Computed values

Task: estimate the DFT-HSE06 result for CuGe₂Sb₃ (Imm2).
Answer: calculated VBM–CBM gap 0.00 eV

Task: estimate the rMS-RPBEl result for Fe₂Co₄NiPtB₄ (Amm2) (remark: doubtful: it includes the strain energy of another functional's geometry).
Answer: formation energy from the elements -0.23 eV per atom

Task: estimate the vdW-DF3-opt1 result for MgSc₂In₃ (P2/m).
Answer: mean atomic volume 21.7 Å³/atom

Task: estimate the DFT-r2SCAN result for ordered InP₀.₈Sb₀.₂ (Imm2) (-3.6% isotropic strain within the (100) plane) (remark: without LO-TO splitting).
Answer: highest-frequency Γ mode without LO–TO splitting 353 cm⁻¹

Q: What does DFT-PBEsol give for TiNi4Au (F-43m)?
A: The mean atomic volume is 12.1 Å³/atom.

Task: estimate the SCAN+rVV10 result for Ca₂GeTe₂F₂ (P4̄m2).
Answer: hole effective mass (harmonic mean over directions) 0.567 m_0

Task: estimate the DFT-HSE06 result for GePtO4 (I41md).
Answer: calculated smallest valence-to-conduction band gap at the same k-point 2.889 eV

Q: What does DFT-HSE06 give for ScZrN (P6̄m2)?
A: The C33 is 234.3 GPa, the C44 is 41.38 GPa, the Poisson's ratio (Voigt–Reuss–Hill average) is 0.255, the longitudinal sound velocity v_l (polycrystalline) is 6.613 km/s, the v_t (polycrystal) is 3.792 km/s and the Debye temperature from elastic wave velocities is 499.8 K.

Q: What does LAK give for MgTiCuIn (P4mm)?
A: The density of states within about 0.2 eV of the Fermi energy is 0.700 states/eV per atom and the average electron speed at the Fermi level is 3.045 10⁵ m/s.

Q: What does PBEsol+DMFT give for Hf2FeZn3 (R-3m)?
A: The largest local d moment surviving at long times in the paramagnet is 0.605 Bohr magnetons, the largest unscreened (instantaneous) d-shell local moment is 1.895 Bohr magnetons and the mass enhancement m*/m is 1.258.

Task: estimate the Stillinger-Weber (force field) result for Cd5Se4Te (R3m).
Answer: VRH shear modulus G 27.57 GPa, E_Hill 69.90 GPa, C11 87.75 GPa, C12 31.58 GPa, C13 29.52 GPa and C33 94.81 GPa

Task: estimate the DFT-PBEsol result for Pd₂InCu₃ (P4/mmm).
Answer: directionally averaged bare plasma frequency 6.032 eV, ω_p (basal plane) 6.331 eV, c-axis Drude plasma frequency 5.385 eV, ρ × λ (directional average) 10.82 10⁻¹⁶ Ω m², ρλ figure of merit for basal-plane transport 9.842 10⁻¹⁶ Ω m² and ρλ product along [001] 13.52 10⁻¹⁶ Ω m²